Computed values

When electrons in the conduction band of SrNb4O11 [P6322] is calculated with r²SCAN + spin-orbit coupling, the Seebeck coefficient at 600 K (doping 1e+18 per cm³) is -783 μV/K, the Seebeck coefficient at 600 K (doping 1e+19 per cm³) is -584 μV/K, the Seebeck coefficient at 600 K (doping 1e+20 per cm³) is -387 μV/K and the Seebeck coefficient at 600 K (doping 1e+21 per cm³) is -196 μV/K.